Simulation summary

With DFT-r2SCAN, we obtain for Y2AgAu (space group P4/mmm) a bare plasma frequency ω_pl of 5.09 eV, a root-mean-square Fermi velocity of 6.53 ×10⁵ m/s, a ρ_0 × λ of 12.7 ×10⁻¹⁶ Ω m², a lowest plasma frequency ω_p of 4.95 eV, a Drude plasma energy (maximum over directions) of 5.16 eV and a product of bulk resistivity and mean free path (ρ_0λ) along the optimal axis of 12.5 ×10⁻¹⁶ Ω m². With DFT-r2SCAN, we obtain for ScNi5Sb (space group P4/mmm) a bare plasma frequency ω_pl of 2.47 eV, a root-mean-square Fermi velocity of 4.29 ×10⁵ m/s, a ρ_0 × λ of 38.0 ×10⁻¹⁶ Ω m², a lowest plasma frequency ω_p of 2.26 eV, a Drude plasma energy (maximum over directions) of 2.84 eV and a product of bulk resistivity and mean free path (ρ_0λ) along the optimal axis of 30.3 ×10⁻¹⁶ Ω m². With DFT-r2SCAN, we obtain for HfTiN (space group C2/m) a bare plasma frequency ω_pl of 3.28 eV, a root-mean-square Fermi velocity of 2.71 ×10⁵ m/s, a ρ_0 × λ of 13.7 ×10⁻¹⁶ Ω m², a lowest plasma frequency ω_p of 2.56 eV, a Drude plasma energy (maximum over directions) of 3.61 eV and a product of bulk resistivity and mean free path (ρ_0λ) along the optimal axis of 11.5 ×10⁻¹⁶ Ω m². With DFT-r2SCAN, we obtain for Sr2MnPt3Sn4 (space group P-4m2) a bare plasma frequency ω_pl of 4.21 eV, a root-mean-square Fermi velocity of 6.22 ×10⁵ m/s, a ρ_0 × λ of 17.8 ×10⁻¹⁶ Ω m², a lowest plasma frequency ω_p of 2.57 eV, a Drude plasma energy (maximum over directions) of 4.82 eV and a product of bulk resistivity and mean free path (ρ_0λ) along the optimal axis of 13.5 ×10⁻¹⁶ Ω m². With r²SCAN+rVV10, we obtain for Ba2Sb3 (space group Immm) a bare plasma frequency ω_pl of 3.82 eV, a root-mean-square Fermi velocity of 6.96 ×10⁵ m/s, a ρ_0 × λ of 26.5 ×10⁻¹⁶ Ω m², a lowest plasma frequency ω_p of 0.67 eV, a Drude plasma energy (maximum over directions) of 5.92 eV and a product of bulk resistivity and mean free path (ρ_0λ) along the optimal axis of 11.9 ×10⁻¹⁶ Ω m². With DFT-r2SCAN, we obtain for ScRuGa3 (space group Pm-3m) a bare plasma frequency ω_pl of 3.65 eV, a root-mean-square Fermi velocity of 5.65 ×10⁵ m/s and a ρ_0 × λ of 21.8 ×10⁻¹⁶ Ω m². Calculations on Sc3Cu4Zn2 (space group C2/m) with DFT-r2SCAN yield a bare plasma frequency ω_pl of 3.88 eV, a root-mean-square Fermi velocity of 3.91 ×10⁵ m/s, a ρ_0 × λ of 14.0 ×10⁻¹⁶ Ω m², a lowest plasma frequency ω_p of 3.07 eV, a Drude plasma energy (maximum over directions) of 4.50 eV and a product of bulk resistivity and mean free path (ρ_0λ) along the optimal axis of 10.6 ×10⁻¹⁶ Ω m². Calculations on La2NiGaSi2 (space group Imm2) with DFT-r2SCAN yield a bare plasma frequency ω_pl of 2.67 eV, a root-mean-square Fermi velocity of 3.47 ×10⁵ m/s, a ρ_0 × λ of 26.0 ×10⁻¹⁶ Ω m², a lowest plasma frequency ω_p of 2.22 eV, a Drude plasma energy (maximum over directions) of 3.10 eV and a product of bulk resistivity and mean free path (ρ_0λ) along the optimal axis of 20.3 ×10⁻¹⁶ Ω m². Calculations on Nb3Co3N (space group Fd-3m) with DFT-r2SCAN yield a bare plasma frequency ω_pl of 2.28 eV, a root-mean-square Fermi velocity of 1.76 ×10⁵ m/s, a ρ_0 × λ of 18.8 ×10⁻¹⁶ Ω m² and a degree of spin polarization of the current of 26 %. Calculations on YPt3Al5 (space group Pnma) with DFT-r2SCAN yield a bare plasma frequency ω_pl of 4.01 eV, a root-mean-square Fermi velocity of 5.82 ×10⁵ m/s, a ρ_0 × λ of 18.7 ×10⁻¹⁶ Ω m², a lowest plasma frequency ω_p of 2.71 eV, a Drude plasma energy (maximum over directions) of 5.64 eV and a product of bulk resistivity and mean free path (ρ_0λ) along the optimal axis of 10.1 ×10⁻¹⁶ Ω m². Calculations on TiNiAs (space group Pnma) with DFT-r2SCAN yield a bare plasma frequency ω_pl of 2.13 eV, a root-mean-square Fermi velocity of 1.90 ×10⁵ m/s, a ρ_0 × λ of 21.7 ×10⁻¹⁶ Ω m², a lowest plasma frequency ω_p of 1.78 eV, a Drude plasma energy (maximum over directions) of 2.46 eV and a product of bulk resistivity and mean free path (ρ_0λ) along the optimal axis of 16.1 ×10⁻¹⁶ Ω m². With DFT-r2SCAN, we obtain for BaYMg2Au4 (space group R-3m) a bare plasma frequency ω_pl of 4.34 eV, a root-mean-square Fermi velocity of 5.77 ×10⁵ m/s, a ρ_0 × λ of 16.4 ×10⁻¹⁶ Ω m², a lowest plasma frequency ω_p of 2.79 eV, a Drude plasma energy (maximum over directions) of 4.94 eV and a product of bulk resistivity and mean free path (ρ_0λ) along the optimal axis of 13.2 ×10⁻¹⁶ Ω m². Calculations on D019 Zr3Al with DFT-r2SCAN yield a bare plasma frequency ω_pl of 2.56 eV, a root-mean-square Fermi velocity of 2.83 ×10⁵ m/s, a ρ_0 × λ of 26.1 ×10⁻¹⁶ Ω m², a lowest plasma frequency ω_p of 2.09 eV, a Drude plasma energy (maximum over directions) of 3.30 eV and a product of bulk resistivity and mean free path (ρ_0λ) along the optimal axis of 19.7 ×10⁻¹⁶ Ω m². With DFT-r2SCAN, we obtain for Mg2VPt9 (space group P4/mmm) a bare plasma frequency ω_pl of 3.90 eV, a root-mean-square Fermi velocity of 3.16 ×10⁵ m/s, a ρ_0 × λ of 11.4 ×10⁻¹⁶ Ω m², a lowest plasma frequency ω_p of 2.98 eV, a Drude plasma energy (maximum over directions) of 4.28 eV and a product of bulk resistivity and mean free path (ρ_0λ) along the optimal axis of 9.55 ×10⁻¹⁶ Ω m². With DFT-r2SCAN, we obtain for CaSn5 (space group Immm) a bare plasma frequency ω_pl of 6.09 eV, a root-mean-square Fermi velocity of 9.91 ×10⁵ m/s, a ρ_0 × λ of 14.4 ×10⁻¹⁶ Ω m², a lowest plasma frequency ω_p of 4.40 eV, a Drude plasma energy (maximum over directions) of 7.00 eV and a product of bulk resistivity and mean free path (ρ_0λ) along the optimal axis of 11.3 ×10⁻¹⁶ Ω m². With DFT-r2SCAN, we obtain for La6Ag3Au (space group P21/m) a bare plasma frequency ω_pl of 1.81 eV, a root-mean-square Fermi velocity of 2.11 ×10⁵ m/s, a ρ_0 × λ of 34.3 ×10⁻¹⁶ Ω m², a lowest plasma frequency ω_p of 1.59 eV, a Drude plasma energy (maximum over directions) of 2.01 eV and a product of bulk resistivity and mean free path (ρ_0λ) along the optimal axis of 27.4 ×10⁻¹⁶ Ω m². Calculations on Ba2IrPt3Sb4 (space group P-4m2) with DFT-r2SCAN yield a bare plasma frequency ω_pl of 4.03 eV, a root-mean-square Fermi velocity of 5.17 ×10⁵ m/s, a ρ_0 × λ of 16.9 ×10⁻¹⁶ Ω m², a lowest plasma frequency ω_p of 1.85 eV, a Drude plasma energy (maximum over directions) of 4.76 eV and a product of bulk resistivity and mean free path (ρ_0λ) along the optimal axis of 12.1 ×10⁻¹⁶ Ω m². With DFT-r2SCAN, we obtain for Ti8C2N (space group C2/m) a bare plasma frequency ω_pl of 2.46 eV, a root-mean-square Fermi velocity of 2.23 ×10⁵ m/s, a ρ_0 × λ of 19.4 ×10⁻¹⁶ Ω m², a lowest plasma frequency ω_p of 2.28 eV, a Drude plasma energy (maximum over directions) of 2.69 eV and a product of bulk resistivity and mean free path (ρ_0λ) along the optimal axis of 16.3 ×10⁻¹⁶ Ω m². With DFT-r2SCAN, we obtain for Sr2Ni4GeP3 (space group P-4m2) a bare plasma frequency ω_pl of 4.40 eV, a root-mean-square Fermi velocity of 4.49 ×10⁵ m/s, a ρ_0 × λ of 12.0 ×10⁻¹⁶ Ω m², a lowest plasma frequency ω_p of 3.23 eV, a Drude plasma energy (maximum over directions) of 4.88 eV and a product of bulk resistivity and mean free path (ρ_0λ) along the optimal axis of 9.77 ×10⁻¹⁶ Ω m². With r²SCAN+rVV10, we obtain for Ag2InSe3 (space group Fdd2) a bare plasma frequency ω_pl of 2.02 eV, a root-mean-square Fermi velocity of 3.01 ×10⁵ m/s, a ρ_0 × λ of 38.7 ×10⁻¹⁶ Ω m², a lowest plasma frequency ω_p of 1.81 eV, a Drude plasma energy (maximum over directions) of 2.14 eV and a product of bulk resistivity and mean free path (ρ_0λ) along the optimal axis of 33.3 ×10⁻¹⁶ Ω m². Calculations on Sr2Eu2P2O (space group I4/mmm) with r²SCAN+rVV10 yield a bare plasma frequency ω_pl of 0.57 eV, a root-mean-square Fermi velocity of 2.10 ×10⁵ m/s, a ρ_0 × λ of 353 ×10⁻¹⁶ Ω m², a lowest plasma frequency ω_p of 0.48 eV, a Drude plasma energy (maximum over directions) of 0.61 eV and a product of bulk resistivity and mean free path (ρ_0λ) along the optimal axis of 320 ×10⁻¹⁶ Ω m². With DFT-r2SCAN, we obtain for Pd8AuAl2 (space group Immm) a bare plasma frequency ω_pl of 4.22 eV, a root-mean-square Fermi velocity of 5.39 ×10⁵ m/s, a ρ_0 × λ of 16.2 ×10⁻¹⁶ Ω m², a lowest plasma frequency ω_p of 4.10 eV, a Drude plasma energy (maximum over directions) of 4.33 eV and a product of bulk resistivity and mean free path (ρ_0λ) along the optimal axis of 15.3 ×10⁻¹⁶ Ω m². Calculations on LaMg2Ru (space group Cmcm) with DFT-r2SCAN yield a bare plasma frequency ω_pl of 2.96 eV, a root-mean-square Fermi velocity of 3.17 ×10⁵ m/s, a ρ_0 × λ of 20.2 ×10⁻¹⁶ Ω m², a lowest plasma frequency ω_p of 2.50 eV, a Drude plasma energy (maximum over directions) of 3.29 eV and a product of bulk resistivity and mean free path (ρ_0λ) along the optimal axis of 16.7 ×10⁻¹⁶ Ω m². With DFT-r2SCAN, we obtain for LaNiRhGaSb (space group P4/nmm) a bare plasma frequency ω_pl of 3.46 eV, a root-mean-square Fermi velocity of 3.87 ×10⁵ m/s, a ρ_0 × λ of 16.8 ×10⁻¹⁶ Ω m², a lowest plasma frequency ω_p of 2.51 eV, a Drude plasma energy (maximum over directions) of 3.85 eV and a product of bulk resistivity and mean free path (ρ_0λ) along the optimal axis of 13.4 ×10⁻¹⁶ Ω m².